- In$_{2}$GaAlSb$_{4}$ (space group P-4m2): DFT (PBEsol) average volume per atom 31.4 A^3/atom